Calculated properties

MgZn3Se4 [P-43m], Pd in an interstitial position (Pd_{i}), alloy with ordered site occupancies; DD-RSH-CAM (remark: a lower state may be missing; this method missed its lab check); highest stable defect charge state 2 e; minimum stable charge state 0.00 e
ordered inverse spinel dizinc stannate [P4122], substitutional Mo impurity at the Zn site (Mo_{Zn}), lattice site of multiplicity 4 and Wyckoff letter a, bonded to 6 O, bond lengths averaging 2.13 Å; HSE06 (remark: a lower state may be missing; a further charge may be stable); highest stable defect charge state 4 e; minimum stable charge state 0.00 e
monoclinic hafnium dioxide, substitutional Pb impurity at the Hf site (Pb_{Hf}); DD-RSH-CAM (remark: a further charge may be stable); highest stable defect charge state 0.00 e; minimum stable charge state -2 e
Al4Sb3As [P-43m], substitutional S impurity at the Sb site (S_{Sb}), alloy with ordered site occupancies; r²SCAN+rVV10 with HSE06 band edges (remark: this method missed its lab check); highest stable defect charge state 1 e; minimum stable charge state 0.00 e
Zn4SeS3 [P-43m], interstitial O, an ordered alloy; r²SCAN with HSE06 band edges (remark: a lower state may be missing); highest stable defect charge state 1 e; minimum stable charge state -2 e
normal spinel magnesium aluminum oxide, K in an interstitial position (K_{i}); HSE06 (remark: a lower state may be missing; this method missed its lab check); highest stable defect charge state 1 e; minimum stable charge state 0.00 e
Al7BN8 [Cm], substitutional Mn impurity at the B site (Mn_{B}), alloy with ordered site occupancies; DD-RSH-CAM (remark: a charge may not be stable; a further charge may be stable; this method missed its lab check); highest stable defect charge state 2 e
hafnium zirconate [Cmmm], substitutional Cd impurity at the Hf site (Cd_{Hf}); DD-RSH-CAM; highest stable defect charge state 2 e; minimum stable charge state -2 e
InAl3P4 [P-43m], Ba on Al's site, an ordered alloy; DD-RSH-CAM (remark: this method missed its lab check); highest stable defect charge state 2 e; minimum stable charge state -1 e
rutile germanium oxide [P42/mnm], substitutional Ca impurity at the Ge site (Ca_{Ge}); r²SCAN with HSE06 band edges (remark: a further charge may be stable); highest stable defect charge state 0.00 e; minimum stable charge state -2 e
bromellite (beryllia), substitutional Gd impurity at the Be site (Gd_{Be}); r²SCAN with HSE06 band edges (remark: the carriers may be the host's own; this method missed its lab check); highest stable defect charge state 1 e
MgZn7Se8 [F-43m], substitutional Pt impurity at the Mg site (Pt_{Mg}), alloy with ordered site occupancies; HSE06; highest stable defect charge state 1 e